diamond cubic Si (Fd-3m), Cd on Si's site, charge +1, spin 3/2, about Td symmetry, nucleus: Si with 3 Si at 2.33 Å and 1 Cd at 2.58 Å, 2.58 Å from the atom with the most spin, mean of 4 alike | DD-PBE0 on HSE06 geometries | net spin on the atom (in its Voronoi cell) 0.263 electrons
the reaction CH3CCH* → CH3CC* + H* on Al/Ni-terminated NiAl(110) precovered with 12.8 Al per nm², 0.94 nm² cell | optB88-vdW//rev-vdW-DF2 (remark: the same calculation in rev-vdW-DF2 missed its lab check on clean surfaces' barriers) | activation barrier from the adsorbed reactant 1.79 eV | reverse activation barrier from the separately adsorbed products 1.11 eV | energy of the transition state relative to the gas-phase reactant -0.02 eV | energy of the transition state less that on the clean surface, both relative to the gas 0.49 eV